Calculations on GdAgGe (space group #189) ((0001) biaxial strain, ε = -0.8%) with DFT-PBEsol yield a DOS near EF (about ±0.2 eV) of 0.160 states/eV per atom, a spin polarization near EF of -5.96 %, a maximum atom-resolved spin moment of 6.807 μB, an E_strain of 1.306 meV per atom and a direction-averaged in-plane stress σip (positive for tension) of -1.189 GPa.